Crystal  Space group  Theory  Calculated electronic band gap [eV]
InGaAl2N4  P3m1  hybrid DFT (HSE06)  2.11